* BaTa<sub>2</sub>O<sub>6</sub> (barium tantalum oxide) [Pbam, no. 55], (1 0 0) slab, film 9.1 angstroms in thickness: HSE06@PBE calculated direct gap E<sub>g</sub>,dir 5.316 eV [experiment: bulk BaTa2O6 (tetragonal, P4/mbm): band gap 3.8 eV]